Simulation summary

tetragonal Ag₂Sc (I4/mmm, No. 139) | DFT (PBE) | ΔH_f -0.31 eV per atom
hexagonal ordered In₀.₅Ga₀.₅N (P6₃mc, No. 186) | DFT (PBEsol) (remark: doubtful: the gap is so narrow that the bands may be inverted) | harmonic average of the effective mass of holes over crystal directions 0.694 m_e
trigonal NiPt₂Rh (P3m1, No. 156) | r2SCAN meta-GGA | ρ 16.19 g/cm³ | nearest-neighbor distance averaged over all atoms 2.601 Å | a-axis lattice constant 2.728 Å | cell parameter along the c axis 8.778 Å | ⟨d_NN⟩ (Rh site, 12-fold coordination) 2.691 Å
cubic Ni₂FeSe₄ (Fd3̄m, No. 227) | MACE-MPA-0 (machine-learned potential) | mean atomic volume 18.0 Å^3/atom
monoclinic Ga₂ZnNa₆ (C2/m, No. 12), lattice fixed to that of Na₆ZnSn₂ | DFT (PBE) | DOS within ~0.2 eV of E_F 0.545 states/eV per atom
trigonal Zn₂MgSe₃ (P3m1, No. 156) | DFT (PBEsol) | electron band mass 0.12 m_e
Ca2SnO4 (Pbam) | r2SCAN meta-GGA | ΔH_f -2.76 eV per atom
Ta5Mo3 (R32) | EAM (force field) | c44 102.9 GPa | ν_VRH 0.330 | longitudinal acoustic velocity (polycrystalline average) 4.766 km/s | aggregate shear-wave velocity V_S 2.399 km/s | Debye temperature (elastic) 309.4 K
trigonal NbPbAsO₆ (P312, No. 149) | PW91 | calculated band-gap energy 1.26 eV
trigonal SnCSi₂S₈ (P3m1, No. 156) | PBE+D3(BJ) (remark: doubtful) | DOS within ~0.4 eV of E_F 0.595 states/eV per atom
trigonal Al₄Ga₂N₃Sb₃ (P3m1, No. 156) | r²SCAN+rVV10 | mean atomic volume 17.5 Å^3/atom
orthorhombic CsB₂VO₆ (Pmn2₁, No. 31) | r2SCAN meta-GGA | magnetic moment per atom 0.00 μ_B/atom
tetragonal Zr₂HfO₆ (I4/mmm, No. 139), under 1.5 GPa pressure | DFT (PBE) | mean atomic volume 11.0 Å^3/atom
tetragonal V₂InAgO₆ (P4/mmm, No. 123) | DFT (PBE) | calculated band-gap energy 0.00 eV
hexagonal VW₃S₈ (P6̄m2, No. 187) | DFT-LDA | DOS within ~0.4 eV of E_F 0.209 states/eV per atom | largest atomic spin magnetic moment 0.002 μB
monoclinic ordered Hf₀.₇₅Zr₀.₂₅S₁.₇₅Se₀.₂₅ (Cm, No. 8), under uniaxial strain of -2.4% in the [010] direction | PBE+D3(BJ) | harmonic average of the effective mass of holes over crystal directions 0.281 m_e | strain-induced change in total energy 5.728 meV per atom | tension-positive uniaxial stress -3.467 GPa
tetragonal CdCaO₂ (P4/mmm, No. 123) | DFT (PBEsol) | mean atomic volume 13.3 Å^3/atom
BaCu2As2 (I4/mmm) | r2SCAN meta-GGA | mean atomic volume 20.8 Å^3/atom
InBiS₃, isolated sheet | SCAN (remark: doubtful) | CBM depth below vacuum 4.71 eV
trigonal Te (P3₂21, No. 154) | DFT (PBE) | a-axis lattice constant 4.516 Å | cell parameter along the c axis 5.954 Å | ρ 6.045 g/cm³ | nearest-neighbor distance averaged over all atoms 2.891 Å [experimental value: a = 4.457, c = 5.927 Å (hexagonal), density = 6.24 g/cm³ (hexagonal (trigonal symmetry), 298 K)]
tetragonal ZnIn₂F₄ (I4/mmm, No. 139) | DFT (PBEsol) | calculated smallest valence-to-conduction band gap at the same k-point 2.476 eV
cubic SnTi₂CaO₆ (Fm3̄m, No. 225) | SevenNet-l3i5 (machine-learned potential) | mean atomic volume 12.0 Å^3/atom
tetragonal SnTi₂SrO₆ (P4/mmm, No. 123), under 3 GPa pressure | PET-OMat-S (machine-learned potential) | mean atomic volume 12.1 Å^3/atom
InGa3As4 (Amm2) | SevenNet-0 (machine-learned potential) | frequency of the lowest Γ-point optical mode (negative values denote imaginary frequencies) 52.22 cm-1
hexagonal RuScP (P6̄2m, No. 189), (0001)-plane biaxial strain: +2% | PET-OMAD-S (machine-learned potential) | mean atomic volume 14.9 Å^3/atom
orthorhombic LiCH₃Se₃ (Pna2₁, No. 33) | HSE06@PBE | calculated smallest valence-to-conduction band gap at the same k-point 3.002 eV
tetragonal Cd₃Sn₅O₈ (P4mm, No. 99) | DFT-LDA | DOS within ~0.4 eV of E_F 0.273 states/eV per atom
tetragonal La₂MgO₄ (I4/mmm, No. 139), (001)-plane biaxial strain: +0.8% | LAK (remark: doubtful) | harmonic average of the effective mass of holes over crystal directions 2.328 m_e
tetragonal ordered Hf₀.₅Zr₀.₅O₂ (P4̄m2, No. 115), +4.5% shear deformation between [001] and [110] | r2SCAN meta-GGA (remark: without LO-TO splitting) | highest Γ-point phonon frequency 669 cm-1
hexagonal HfSeTe (P6̄m2, No. 187) | PBE+D3(BJ) | ρ 8.073 g/cm³ | nearest-neighbor distance averaged over all atoms 2.789 Å | a-axis lattice constant 3.716 Å | cell parameter along the c axis 13.24 Å | ⟨d_NN⟩ (Hf site, 6-fold coordination) 2.789 Å
orthorhombic Ni₃Pt₃CoFe (Pmm2, No. 25) | PW91 | magnetic moment per atom 1.03 μ_B/atom
rhombohedral Ag (R3̄m, No. 166), under uniaxial strain of +3% in the [11̄00] direction, other dimensions fixed | PET-OMAD-S (machine-learned potential) | strain-induced change in total energy 6.812 meV per atom | tension-positive uniaxial stress 4.363 GPa